Calculated properties

We ran r2SCAN with HSE06 band edges on a Sr self-interstitial in SrTiO3 (space group R-3c, rhombohedral) (in the growth that favours it most) (remark: By its imaginary polar vibration the perfect crystal would distort at 0 K, and these numbers are for the undistorted form) and found that its ΔH_f (E_F = E_VBM + E_g/2) is 3.46 eV.
We ran r2SCAN+rVV10 with HSE06 band edges on F on O's site in β-TeO2 (space group Pbca) (site 8c at 0.21 0.08 0.67, in the growth that favours it most) and found that its ΔH_f (E_F = E_VBM + E_g/2) is 0.27 eV.
When antisite Sr on the In sublattice in SrIn2O4 (space group Pnma, orthorhombic) (site 4c at 0.07 0.25 0.39, in the growth that favours it most) is calculated with r2SCAN with HSE06 band edges, the ΔH_f (E_F = E_VBM + E_g/2) is 1.04 eV.
When Te on Se's site in skippenite (Bi2TeSe2) (space group R-3m) (in the growth that favours it most) is calculated with r2SCAN+rVV10 with HSE06 band edges, the ΔH_f (E_F = E_VBM + E_g/2) is 0.06 eV.
When Al on the Pb site in Li8PbO6 (space group R-3, rhombohedral) (in the growth that favours it most) is calculated with r2SCAN with HSE06 band edges (remark: further charges may be stable), the ΔH_f (E_F = E_VBM + E_g/2) is 1.64 eV.
When Si on the Al site in Al4CO4 (space group Cmc21, orthorhombic) (site 8b at 0.23 0.34 0.79, in the growth that favours it most) is calculated with r2SCAN with HSE06 band edges, the ΔH_f (E_F = E_VBM + E_g/2) is 0.99 eV.
When H in an interstitial position in Ta2Pd3Se8 (space group Pbam, orthorhombic) (in the growth that favours it most) is calculated with r2SCAN with HSE06 band edges (remark: further charges may be stable), the ΔH_f (E_F = E_VBM + E_g/2) is 1.21 eV.
We ran r2SCAN+rVV10 with HSE06 band edges on O on the S site in stibnite Sb2S3 (space group Pnma, orthorhombic) (site 4c at 0.2 0.25 0.31, in the growth that favours it most) (remark: further charges may be stable) and found that its ΔH_f (E_F = E_VBM + E_g/2) is 0.54 eV.
We ran r2SCAN with HSE06 band edges on O on the Sb site in SrMgSbF (space group P4/nmm, tetragonal) (in the growth that favours it most) and found that its ΔH_f (E_F = E_VBM + E_g/2) is 1.31 eV.
We ran r2SCAN with HSE06 band edges on an O self-interstitial in CaCu2O4 (space group I41/a, tetragonal) (in equilibrium with the phases into which the crystal would decompose) and found that its ΔH_f (E_F = E_VBM + E_g/2) is 2.67 eV.
We ran r2SCAN+rVV10 with HSE06 band edges on interstitial In in BiInTe2 (space group R3m) (in the growth that favours it most) (remark: further charges may be stable; The perfect crystal gains by a distortion that a defect or a carrier set off in another calculation, so it is probably unstable at 0 K, and these numbers are for the undistorted form) and found that its ΔH_f (E_F = E_VBM + E_g/2) is 0.62 eV.
We ran r2SCAN with HSE06 band edges on Zr on the Sc site in scheelite-type ScVO4 (space group I41/a, tetragonal) (in the growth that favours it most) (remark: further charges may be stable) and found that its ΔH_f (E_F = E_VBM + E_g/2) is -0.81 eV.
When Si on the Ga site in Ga4Sb3As (space group I-42m, tetragonal) (in the growth that favours it most) is calculated with r2SCAN+rVV10 with HSE06 band edges, the ΔH_f (E_F = E_VBM + E_g/2) is 0.72 eV.
We ran r2SCAN with HSE06 band edges on H in an interstitial position in chalcopyrite MgSiP2 (in the growth that favours it most) and found that its ΔH_f (E_F = E_VBM + E_g/2) is 1.33 eV.
When a vacant Se site in tetradymite-type Bi2Te2Se (space group R-3m, rhombohedral) (in the growth that favours it most) is calculated with r2SCAN+rVV10 with HSE06 band edges (remark: further charges may be stable), the ΔH_f (E_F = E_VBM + E_g/2) is 1.04 eV.
We ran r2SCAN+rVV10 with HSE06 band edges on H in an interstitial position in Y2ZnSe4 spinel (in the growth that favours it most) and found that its ΔH_f (E_F = E_VBM + E_g/2) is 1.04 eV.